HSE06 predicts that an O–O defect pair (O_C–O_i) in 4H-SiC (4H polytype, C(h) site, q = +1, S = 1/2, symmetry ~Cs) (remark: this charge is never the stable one) has a total carbon spin population of 0.21 electrons, a total oxygen spin population of 0.12 electrons and a total silicon spin population of 0.68 electrons.
HSE06 predicts that C on O's site next to Sn on Si's site in alpha-quartz SiO2 (P3221) (charge +1, spin 1/2, about C1 symmetry) (remark: this charge is never the stable one) has a total carbon spin population of 0.72 electrons, a total oxygen spin population of 0.21 electrons, a total silicon spin population of 0.05 electrons and a total tin spin population of 0.02 electrons.
DD-PBE0 on HSE06 geometries predicts that a C–O defect pair (C_N–O_i) in β-Si3N4 (charge state 0, total spin 1/2, N site with CN = 3 (avg. N–Si 1.74 Å), point group ≈ Cs) has a total carbon spin population of 0.13 electrons, a total nitrogen spin population of 0.09 electrons, a total oxygen spin population of 0.67 electrons and a total silicon spin population of 0.11 electrons.
HSE06 predicts that Cl on C's site in C (Fd-3m) (charge -1, spin 1, about C2v symmetry) has a total carbon spin population of 1.63 electrons and a total chlorine spin population of 0.37 electrons.